{"compound": "TlAsH4", "space_group": "No. 5", "method": "AFQMC", "cohesive energy [eV/atom]": 2.123}
{"compound": "KIBr2", "space_group": "No. 166", "method": "AFQMC", "cohesive energy [eV/atom]": 2.236}
{"compound": "AsSeI", "space_group": "C2/m", "method": "AFQMC", "cohesive energy [eV/atom]": 2.488}
{"compound": "InAl2P2Sb", "space_group": "No. 8", "method": "AFQMC", "cohesive energy [eV/atom]": 3.738}